Calculated properties

[AMSET (on HSE06's bands)] HgGeSe3 [P2221, no. 17], wavelength: 980, thickness: 1500, diameter: 20, bias: 2, gap: HSE06, bands: hse06, shift: -0.5 (remark: with an input set by hand): electron mobility in the photodiode = 118.2 cm²/(V s), hole drift mobility in the photodiode = 7.9 cm²/(V s)
[AMSET (on r2SCAN's bands)] InS [Pnnm]: electron mobility in the photodiode = 45.2 cm²/(V s), hole drift mobility in the photodiode = 30.4 cm²/(V s)
[AMSET (on r2SCAN's bands)] ScAlN2 [Pmc21]: electron mobility in the photodiode = 15.3 cm²/(V s), hole drift mobility in the photodiode = 21.6 cm²/(V s)
[AMSET (on r2SCAN's bands)] ZrW2O8 [C2/c, no. 15], wavelength: 193, thickness: 1200, diameter: 40, bias: 3, gap: HSE06, bands: semilocal: electron mobility in the photodiode = 11.3 cm²/(V s), hole drift mobility in the photodiode = 4.0 cm²/(V s)
[AMSET (on HSE06's bands)] InAl4Bi2Sb3 [I-4m2]: electron mobility in the photodiode = 1111.1 cm²/(V s), hole drift mobility in the photodiode = 618.9 cm²/(V s)
[AMSET (on r2SCAN's bands)] CdSn2O5 [Cmcm, no. 63], wavelength: 355, thickness: 2000, diameter: 50, bias: 3, gap: HSE06, bands: semilocal: electron mobility in the photodiode = 215.5 cm²/(V s), hole drift mobility in the photodiode = 11.7 cm²/(V s)
[AMSET (on r2SCAN's bands)] Bi2MgO2F4 [P21/c, no. 14], wavelength: 248, thickness: 2000, diameter: 80, bias: 5, gap: HSE06, bands: semilocal: electron mobility in the photodiode = 12.0 cm²/(V s), hole drift mobility in the photodiode = 0.4 cm²/(V s)
[AMSET (on r2SCAN's bands)] Hg2CdZnBr8 [R3m], wavelength: 355, thickness: 2000, diameter: 50, bias: 3, gap: HSE06, bands: semilocal: electron mobility in the photodiode = 15.4 cm²/(V s), hole drift mobility in the photodiode = 4.1 cm²/(V s)
[AMSET (on r2SCAN's bands)] orthorhombic HfMo2O8, wavelength: 213, thickness: 1000, diameter: 30, bias: 2, gap: HSE06, bands: semilocal: electron mobility in the photodiode = 10.4 cm²/(V s), hole drift mobility in the photodiode = 1.6 cm²/(V s)
[AMSET (on r2SCAN's bands)] Sr3W2O9 [C2/c, no. 15]: electron mobility in the photodiode = 6.8 cm²/(V s), hole drift mobility in the photodiode = 2.3 cm²/(V s)
[AMSET (on HSE06's bands)] FeGeSi30 [P1]: electron mobility in the photodiode = 288.1 cm²/(V s), hole drift mobility in the photodiode = 4164.3 cm²/(V s)
[AMSET (on r2SCAN's bands)] Ba7SrBi4Al4O24 [P-43m, no. 215], wavelength: 580, thickness: 500, diameter: 5, bias: 0, gap: HSE06, bands: semilocal: electron mobility in the photodiode = 360.2 cm²/(V s), hole drift mobility in the photodiode = 9.0 cm²/(V s)
[AMSET (on HSE06's bands)] Cu2HgSiTeS3 [Cm, no. 8]: electron mobility in the photodiode = 154.5 cm²/(V s), hole drift mobility in the photodiode = 28.1 cm²/(V s)
[AMSET (on r2SCAN's bands)] HgZnAsCl [Pna21, no. 33], wavelength: 355, thickness: 2000, diameter: 80, bias: 5, gap: HSE06, bands: semilocal: electron mobility in the photodiode = 53.2 cm²/(V s), hole drift mobility in the photodiode = 1.9 cm²/(V s)
[AMSET (on r2SCAN's bands)] K2Sn2O3 [C2/m, no. 12]: electron mobility in the photodiode = 51.0 cm²/(V s), hole drift mobility in the photodiode = 128.5 cm²/(V s)
[AMSET (on HSE06's bands)] orthorhombic LaGaO3, wavelength: 193, thickness: 2000, diameter: 50, bias: 3, gap: HSE06, bands: hse06: electron mobility in the photodiode = 80.4 cm²/(V s), hole drift mobility in the photodiode = 7.4 cm²/(V s)
[AMSET (on r2SCAN's bands)] ZrMo2O8 [C2/c]: electron mobility in the photodiode = 12.2 cm²/(V s), hole drift mobility in the photodiode = 5.9 cm²/(V s)
[AMSET (on HSE06's bands)] SbSe2 [C2/m]: electron mobility in the photodiode = 66.4 cm²/(V s), hole drift mobility in the photodiode = 88.2 cm²/(V s)
[AMSET (on r2SCAN's bands)] Mg2Al2C2S [R-3m, no. 166], wavelength: 300, thickness: 2000, diameter: 50, bias: 3, gap: HSE06, bands: semilocal: electron mobility in the photodiode = 265.9 cm²/(V s), hole drift mobility in the photodiode = 40.4 cm²/(V s)
[AMSET (on HSE06's bands)] CdSb-type ZnAs, wavelength: 850, thickness: 600, diameter: 5, bias: 1.2, gap: HSE06, bands: hse06: electron mobility in the photodiode = 433.9 cm²/(V s), hole drift mobility in the photodiode = 210.8 cm²/(V s)
[AMSET (on r2SCAN's bands)] perovskite LaLuO3: electron mobility in the photodiode = 2.9 cm²/(V s), hole drift mobility in the photodiode = 2.8 cm²/(V s)
[AMSET (on r2SCAN's bands)] Hg4ZnAs2Br4 [I-4], wavelength: 355, thickness: 2000, diameter: 80, bias: 5, gap: HSE06, bands: semilocal (remark: without piezoelectric scattering): electron mobility in the photodiode = 35.0 cm²/(V s), hole drift mobility in the photodiode = 0.4 cm²/(V s)
[AMSET (on r2SCAN's bands)] BaGe2PN5 [P212121, no. 19], wavelength: 248, thickness: 2000, diameter: 50, bias: 3, gap: HSE06, bands: semilocal: electron mobility in the photodiode = 92.1 cm²/(V s), hole drift mobility in the photodiode = 10.3 cm²/(V s)
[AMSET (on HSE06's bands)] PbGa2O5 [C2/c, no. 15], wavelength: 355, thickness: 2000, diameter: 80, bias: 5, gap: HSE06, bands: hse06: electron mobility in the photodiode = 262.7 cm²/(V s), hole drift mobility in the photodiode = 6.6 cm²/(V s)